DFT results

4H-silicon carbide, pair made of a Sc substitutional on Si and a vanadium substitutional on Si, 4H polytype, charge -1, spin 1/2, on the quasi-cubic site of Si and the quasi-cubic site of Si, about C1 symmetry, nucleus: V with 4 C at 1.88 to 2.00 Å, part of the defect and with the most spin by DD-PBE0 on HSE06 geometries (remark: not checked against measurements) => ⁵¹V quadrupolar coupling constant -4.29 MHz